Computed values

When cadmium aluminum oxide [R3m] is calculated with r²SCAN+D3(BJ), the ε_s is 13.2.
We ran DFT-PBEsol on MgGeTeO₆ [P312] and found that its ε_s is 10.2.
We ran DFT (r2SCAN) on ScTa3O9 [Pnma] and found that its ε_s is 49.2.
We ran DFT-PBEsol on barium tetragermanate [P321] and found that its ε_s is 12.0.